DFT results

Task: estimate the r2SCAN+rVV10 result for Cu₃(TeO₃)₂I₂ in #12.
Answer: calculated direct band gap 0.88 eV and calculated band gap including spin-orbit coupling 0.79 eV

Q: What does r2SCAN+U give for Cs2NpO2F4 in C2/m?
A: The calculated direct band gap is 2.54 eV and the calculated band gap including spin-orbit coupling is 2.13 eV.

Task: estimate the r2SCAN+rVV10 result for C₁₂H₆O₄S₂ in #14.
Answer: calculated direct band gap 2.37 eV

Q: What does r2SCAN+U give for CaTiO(PO₄) in #15?
A: The calculated direct band gap is 2.00 eV.

Task: estimate the hybrid DFT (HSE06) result for Hf2ZrSe6 in C2/m.
Answer: calculated direct band gap 1.09 eV, calculated band gap including spin-orbit coupling 0.77 eV and calculated smallest direct gap including spin–orbit coupling (SOC) 0.90 eV

Q: What does GW (G0W0@r2SCAN) give for Zr₂N₂Se in #194?
A: The calculated direct band gap is 2.40 eV, the renormalisation factor Z at the valence-band maximum is 0.77, the quasiparticle weight at the conduction band minimum is 0.80, the calculated band gap including spin-orbit coupling is 1.17 eV and the calculated smallest direct gap including spin–orbit coupling (SOC) is 2.39 eV.

Task: estimate the hybrid DFT (HSE06) result for agricolaite (K₄UO₂(CO₃)₃).
Answer: calculated direct band gap 4.26 eV, calculated band gap including spin-orbit coupling 4.06 eV and calculated smallest direct gap including spin–orbit coupling (SOC) 4.06 eV

Q: What does hybrid DFT (HSE06) give for K₃Y₃ZrS₈ in #166?
A: The calculated direct band gap is 2.79 eV and the calculated band gap including spin-orbit coupling is 2.76 eV.

Task: estimate the DFT (r2SCAN) result for La2MgNbO6 in R-3.
Answer: calculated direct band gap 0.94 eV

Task: estimate the r2SCAN+rVV10 result for C₁₆H₃₀CrO₄P₂ in #2.
Answer: calculated direct band gap 3.51 eV

Q: What does r2SCAN+rVV10 give for Ba₃CaP₂Cl₂ in #8?
A: The calculated direct band gap is 1.44 eV.

Q: What does hybrid DFT (HSE06) give for Ba₁₃Sn₈Si₆P₂₂ in #121?
A: The calculated direct band gap is 1.49 eV, the calculated band gap including spin-orbit coupling is 1.38 eV and the calculated smallest direct gap including spin–orbit coupling (SOC) is 1.48 eV.

Task: estimate the r2SCAN+rVV10 result for NbOI2Cl in C2.
Answer: calculated direct band gap 1.36 eV and calculated band gap including spin-orbit coupling 1.21 eV

Task: estimate the DFT (r2SCAN) result for CsLiFeS₂ in #67.
Answer: calculated direct band gap 1.22 eV

Task: estimate the hybrid DFT (HSE06) result for SrSnSe2 in Pmn21.
Answer: calculated direct band gap 1.00 eV, calculated band gap including spin-orbit coupling 0.93 eV and calculated smallest direct gap including spin–orbit coupling (SOC) 0.95 eV

Q: What does hybrid DFT (HSE06) give for Ba₂IrNbO₆ in #225?
A: The calculated direct band gap is 2.96 eV, the calculated band gap including spin-orbit coupling is 2.75 eV and the calculated smallest direct gap including spin–orbit coupling (SOC) is 2.81 eV.

Task: estimate the hybrid DFT (HSE06) result for K3Y3TiSe8 in R-3m.
Answer: calculated direct band gap 1.78 eV, calculated band gap including spin-orbit coupling 1.63 eV and calculated smallest direct gap including spin–orbit coupling (SOC) 1.63 eV

Task: estimate the hybrid DFT (HSE06) result for Tl₂ReCl₂F₄ in #12.
Answer: calculated direct band gap 3.41 eV

Task: estimate the DFT (r2SCAN) result for Ba₂PtPuO₆ in #12.
Answer: calculated direct band gap 0.30 eV and calculated band gap including spin-orbit coupling 0.24 eV

Task: estimate the DFT (r2SCAN) result for FrGd₂F₇ in #65.
Answer: calculated direct band gap 6.33 eV and calculated band gap including spin-orbit coupling 6.06 eV

Task: estimate the hybrid DFT (HSE06) result for AlSBr in #12.
Answer: calculated direct band gap 4.29 eV and calculated band gap including spin-orbit coupling 4.21 eV

Q: What does hybrid DFT (HSE06) give for Tl3UF8 in I4/mmm?
A: The calculated direct band gap is 2.98 eV.

Task: estimate the hybrid DFT (HSE06) result for ScTeBr in Pmmn.
Answer: calculated direct band gap 1.36 eV, calculated band gap including spin-orbit coupling 1.17 eV and calculated smallest direct gap including spin–orbit coupling (SOC) 1.25 eV

Q: What does hybrid DFT (HSE06) give for RbLuO₂ in #194?
A: The calculated direct band gap is 5.17 eV, the calculated band gap including spin-orbit coupling is 5.12 eV and the calculated smallest direct gap including spin–orbit coupling (SOC) is 5.12 eV.